First-principles data

1. InP, Be substitutional on In paired with a P-on-In antisite, charge -1, Cs symmetry, local vibrational mode: the 6th highest of 13 found about its light atoms: r2SCAN (remark: further local modes may be missing; the cell may be too small; may lie within the host's longitudinal optical band) harmonic wavenumber 349 cm-1
2. hexagonal La2O3, F substitutional on O paired with a Si substitutional on La, charge +2, at a 6-fold site of O, Cs symmetry, local vibrational mode: the highest of 4: r2SCAN (remark: its lab check passed, but had no case like this) harmonic wavenumber 864 cm-1, harmonic wavenumber (70-site cell, one k-point) 860 cm-1, harmonic wavenumber (³⁰Si in place of ²⁸Si at the defect's Si) 850 cm-1, harmonic wavenumber (¹⁸O in place of ¹⁶O at an O 1.65 Å from the defect's Si) 849 cm-1
3. dried a-SiO2 surface (strained, exposed Si, 1.4 free OH nm⁻²), band of the bend of OH bonded to Si (one mode per cell) at the reacting site before the step O-H* + SiMe3(NMe2) → O-SiMe3* + HNMe2, 1.5 nm² per periodic cell: rev-vdW-DF2 (remark: such values missed their lab check in r2SCAN+rVV10; one small patch, and a learned potential made the glass) harmonic wavenumber 835 cm-1
4. GaN, B substitutional on Ga paired with an interstitial Be atom, charge +2, Cs symmetry, local vibrational mode: the 6th highest of 13, mostly of atoms other than the defect's B and Be, in a phonon gap: r2SCAN (remark: its lab check passed, but had no case like this) harmonic wavenumber 520 cm-1, harmonic wavenumber (¹⁰B in place of ¹¹B at the defect's B) 520 cm-1
5. α-Al2O3 in R-3c, C on Al's site next to Cl on O's site, charge +1, C1 symmetry, local vibrational mode: the 3rd highest of 3: r2SCAN (remark: its lab check passed, but had no case like this; may lie within the host's longitudinal optical band) harmonic wavenumber 916 cm-1, harmonic wavenumber (¹³C in place of ¹²C at the defect's C) 906 cm-1
6. Ru(0001) covered by a quarter monolayer of hcp-hollow O in a (2×2) structure, band of the rock of CH3 bonded to N (mixed with the antisymmetric N-C stretch of CH3 bonded to N; the 3rd highest in wavenumber of 3 such; 2 modes per cell) at the reacting site after the step SiMe3(NMe2) → SiMe3* + NMe2*, 1.0 nm² per periodic cell: rev-vdW-DF2 (remark: such values missed their lab check in r2SCAN+rVV10; the product may have lower forms) harmonic wavenumber (intensity-weighted mean) 1021 cm-1
7. monoclinic ZrO2 in P21/c, Si substitutional on Zr paired with the O self-interstitial, charge -2, at a 3-fold site of O, C1 symmetry, local vibrational mode: the highest of 3, mainly a stretch of O-Si: HSE06 at r²SCAN's lattice (remark: its lab check passed, but had no case like this) harmonic wavenumber (72-site cell, one k-point) 992 cm-1
8. GaAs, C substitutional on As paired with a Se substitutional on As, charge 0, Cs symmetry, local vibrational mode: the 3rd highest of 3, mainly a stretch of Ga-C: RPBE at r²SCAN's lattice harmonic wavenumber (64-site cell, one k-point) 543 cm-1